Crystal	Symmetry	System	measured	Theory	Remark	Electron effective mass m* [mₑ]
ordered Cd0.2Zn0.8S	I-4m2	-	-	DFT (LDA)	-	0.15
F3 Ga4 N3	C2	-	-	DFT-PBEsol	-	0.20
O6 Si1 Sn1 Zn2	R3	+2.4% biaxial strain in the (0001) plane, other dimensions held	-	PBE+D3(BJ)	-	0.23
ordered Sc0.5In0.5N	Cm	-1.2% uniaxial strain along [100]	-	DFT-PBEsol	doubtful	0.34
ordered Hf0.5Ti0.5O2	C2/m	+1.5% biaxial strain in the (001) plane	-	DFT-PBEsol	-	2.29
S1 Se1 Sn1 Zn1	P3m1	-	-	revPBE	-	0.43
O6 Pb2 Sn1 Ti1	Pmm2	-	-	DFT-PBE	-	0.64
2H-WSe2	P63/mmc	+0.5% biaxial strain in the (0001) plane	-	PBE+D3(BJ)	-	0.46
8H-ZnS	P63mc	-	ZnS (hexagonal (C6v)): electron mass 0.28 m_e (single crystal)	DFT-PBE	-	0.17
Cd1 Hg2 S8 Zn5	Pm	-	-	GLLB-SC	-	0.18
HgCd4Te5	I-4	on the lattice of HgZn4Te5	-	DFT-r2SCAN	-	0.10
cubic strontium fluoride	Fm-3m	-	-	DFT-PBE	-	0.52
Ca2 Hf1 O6 Zr1	Fm-3m	-	-	PBE+rVV10L	-	0.51
Al2 La1 O6 Y1	P4/mmm	at 5 GPa	-	DFT-PBE	-	0.51
cesium thallium trichloride	Fm-3m	-	-	DFT-PBE	-	0.33
Cd5Zn2SSe6	R3m	+1.5% biaxial strain in the (10-10) plane	-	DFT-PBE	-	0.08
ordered Sc0.75Ga0.25N	C2/m	on the lattice of Sc3InN4	-	DFT-PBE	-	0.36
ordered MoS1.5Se0.5	C2/m	-	-	PBE+D3(BJ)	doubtful	0.58
Ge1 Mg2 O2 Se2	Cm	-3% uniaxial strain along [010]	-	vdW-DF-C09	-	0.27
zirconium germanate	Pmma	-	-	DFT-PBEsol	-	0.41
In3 N6 Sc2 Y1	Cm	-	-	DFT-r2SCAN	doubtful	0.22
h-BN	P63/mmc	-	-	GFN1-xTB (tight binding)	-	0.71
ordered Hg0.5Zn0.5S	P3m1	-	-	mBJ	-	0.20
As2 B3 Ga1 N2	Pmm2	-	-	rev-vdW-DF2	doubtful: the gap is so narrow that the bands may be inverted	0.46